DFT results

- Mg2Rh2Si [P4/mbm]: DFT (PBEsol) ΔHf -0.65 eV per atom
- orthorhombic sodium tetrathioarsenate [Pmn2_1, orthorhombic]: AM05 average volume per atom 28.0 Å^3/atom
- tetragonal BaGa6Zn2 [P4/mmm, tetragonal], Li(Ga) (10-fold site), 1 of 24 replaced: DFT (r2SCAN) near-Fermi-level density of states (DOS, window half-width ≈ 0.4 eV) 0.308 states/eV per atom
- trigonal CaF6GaLi(11-20) surface [P312, trigonal], 5.1 Å thick film: hybrid DFT (HSE06) computed band gap Eg 7.58 eV
- trigonal CHfN2Ti2 [P-3m1, trigonal]: DFT (PBEsol) K0 277 GPa
- Ga6PAs3Sb2 [C222], neutral As-on-Ga antisite (next to 2 As and 2 Sb), 24-atom cell, from the pure elements: MACE-MPA-0 (machine-learned potential) formation energy 1.24 eV
- cubic CIn2Y6 [Fm-3m, cubic], N(C), 1 of 4 replaced: hybrid DFT (HSE06) near-Fermi-level density of states (DOS, window half-width ≈ 0.4 eV) 0.623 states/eV per atom
- Au3GaSn [P21/m], (010) surface, 6.3 Å film: HSE12s+SOC (remark: doubtful: it includes the strain energy of another functional's geometry) specific surface energy 0.73 J/m2
- Sr3ScIn12 [P4/mmm], Pb substituting for In (site 3 of 5), 1 in 24: DFT (r2SCAN) (remark: doubtful: it includes the strain energy of another functional's geometry) substitution energy E_sub -0.06 eV
- monoclinic Cu4Hg2ISn2Te7 [Cm, monoclinic], two solute atoms far from each other: DFT-LDA computed energy of the lowest unoccupied state relative to the highest occupied state 0.000 eV
- cubic MoTa7 [Im-3m, cubic], neutral Vac(Ta) (next to 8 Ta), 32-atom host supercell: DFT (r2SCAN) average outward breathing displacement of the defect's nearest neighbours -0.127 Å, largest atomic shift in the host crystal 0.128 Å
- pyrite-type PbO2 [Pa-3], (001) surface, 5.4 Å film: hybrid DFT (HSE06) (remark: doubtful: it includes the strain energy of another functional's geometry) specific surface energy 0.97 J/m2
- tetragonal GaNi7P2(100) surface [I4/mmm, tetragonal], 7.2 Å thick film: hybrid DFT (HSE06) (remark: doubtful: it includes the strain energy of another functional's geometry) specific surface energy 1.69 J/m2
- hexagonal Al3CoNb2 [P6_3/mmc, hexagonal]: DFT (r2SCAN) ΔHf -0.47 eV per atom
- tetragonal Co2PtRh(100) surface [I-4m2, tetragonal], 5.5 Å thick film: r²SCAN+rVV10 computed band gap Eg 0.00 eV
- monoclinic Au8Cu3 [C2/m, monoclinic], neutral Vac(Au) (site 4 of 4), copper-rich, 33 atoms/cell: r²SCAN+SOC (remark: doubtful: it includes the strain energy of another functional's geometry) formation energy 0.70 eV
- tetragonal ordered Mg0.2Cd0.8O [I4/m, tetragonal]: DFT (r2SCAN) average volume per atom 12.4 Å^3/atom
- Mg4Zn3 [P63/m]: DFT (PBEsol) (remark: without LO-TO splitting) ω_max(Γ) 304 cm⁻¹
- Ti2VTa3Ge3 [Amm2]: rSCAN near-Fermi-level density of states (DOS, window half-width ≈ 0.4 eV) 0.763 states/eV per atom
- tetragonal La2Ni4P3 [I-4m2, tetragonal], neutral La(i), 36-atom host supercell: DFT (r2SCAN) largest atomic shift in the host crystal 1.498 Å
- UB2O6, neutral O vacancy (next to 1 U) in a sheet, 27-atom cell: hybrid DFT (HSE06) (remark: doubtful) ionization potential (IP) 6.02 eV
- monoclinic SeTi2(100) surface [C2/m, monoclinic], 20.6 Å thick film: r²SCAN+SOC (remark: doubtful: it includes the strain energy of another functional's geometry) specific surface energy 1.01 J/m2
- AlP3 [R-3m], (11-20) surface, 10.6 Å film: r²SCAN+rVV10 specific surface energy 0.98 J/m2
- hexagonal Al3CuNi2Y3 [P-62m, hexagonal]: DFT (PBEsol) K0 97 GPa
- Au3CuSn4 [P-3m1]: PBEsol+D3(BJ) near-Fermi-level density of states (DOS, window half-width ≈ 0.4 eV) 0.362 states/eV per atom
- Sc2Ni6Si [P-3m1]: DFT (r2SCAN) average volume per atom 12.8 Å^3/atom
- AuIn2 [Fm-3m], Li substituting for Au, 1 in 8: DFT (r2SCAN) near-Fermi-level density of states (DOS, window half-width ≈ 0.4 eV) 0.310 states/eV per atom
- Sc4GeTe4 [C2/m], I substituting for Te (4-fold site), 1 in 24: DFT (r2SCAN) substitution energy E_sub -0.21 eV
- tetragonal Ba3O7Rh2 [I4/mmm, tetragonal], neutral Vac(O) (site 2 of 3), 24-atom host supercell: HSEsol M_tot per cell 4.011 μ_B, largest local magnetic moment (spin contribution) 1.097 μ_B
- triclinic Ge5S3SnTe3 [P1, triclinic], Al(Ge) (site 3 of 5), 1 of 10 replaced: rev-vdW-DF2 (remark: doubtful: it includes the strain energy of another functional's geometry) substitution energy E_sub -0.35 eV
- tetragonal Co5Ru4 [I4/mmm, tetragonal]: hybrid DFT (HSE06) near-Fermi-level density of states (DOS, window half-width ≈ 0.4 eV) 0.588 states/eV per atom, spin polarisation near the Fermi level -11.42 %, largest local magnetic moment (spin contribution) 2.136 μ_B
- tetragonal Au2Ca2Zn(100) surface [P4/mbm, tetragonal], 7.3 Å thick film: PET-MAD-S 1.6 (machine-learned potential) specific surface energy 0.84 J/m2